DFT results

WMoSe4, sheet
functional: PBE
electron affinity: 3.8 eV